Crystal  Case  Theory  Remark  ΔE$_B$(O 1s, initial state) with respect to the pristine-film O average [eV]  ΔE$_B$(O 1s, initial state) with respect to the same site in the defect-free cell [eV]
amorphous In-Ga-Zn oxide (In:Ga:Zn = 1:1:2)  O atom (neighbours Zn at 1.92 Å (which has 4 O), Zn at 2.01 Å (3 O), Zn at 2.07 Å (4 O), Zn at 2.13 Å (4 O); 2.49 Å from the defect) at an O vacancy (charge 0; the missing O was bonded to 1 In and 3 Zn; nearest metals In at 1.6 Å, Zn at 1.8 Å, Zn at 2.3 Å, Zn at 2.4 Å and Ga at 3.6 Å)  r2SCAN  not checked against measurements; a learned potential made the glass; with the core hole its sign may differ  0.66  0.67
low-density amorphous InGaZnO$_4$ (5.53 g/cm³)  O atom (bonded to 1 In and 2 Zn; 2.63 Å from the defect) at interstitial H (charge -1; as H on metal; nearest metals Ga at 1.7 Å, Zn at 1.8 Å, Zn at 2.1 Å, Zn at 3.3 Å and Ga at 3.7 Å)  r2SCAN  not checked against measurements; a learned potential made the glass; usually not the lowest form at this charge; includes a lasting rearrangement of the glass; without the cell's charged background, about 0.2 eV higher per unit of positive charge; with the core hole its sign may differ  -1.14  -0.02
amorphous phase of In-Ga-Zn-O with 4:1:1 cation stoichiometry  O atom (bonded to 2 In and 1 Zn; 3.07 Å from the defect) at an O vacancy holding one H (charge -1; as H on metal; the missing O was bonded to 4 In; nearest metals Ga at 1.7 Å, In at 1.7 Å, In at 1.8 Å, In at 3.2 Å and Zn at 3.6 Å)  r2SCAN  not checked against measurements; a learned potential made the glass; it may ionize in a larger cell; metals trap two of the electrons, and in HSE06 such forms are almost never as stable as charge +1; without the cell's charged background, about 0.2 eV higher per unit of positive charge; with the core hole its sign may differ  -0.51  -0.15
amorphous In-Ga-Zn oxide (In:Ga:Zn = 2:1:2)  O atom (bonded to 3 In and 1 Zn; 3.91 Å from the defect) at interstitial H (charge +1; as a hydroxyl; nearest metals In at 2.5 Å, Ga at 2.7 Å, In at 2.7 Å, In at 2.9 Å and Ga at 2.9 Å)  r2SCAN  not checked against measurements; a learned potential made the glass; without the cell's charged background, about 0.2 eV higher per unit of positive charge; with the core hole its sign may differ  -0.28  0.14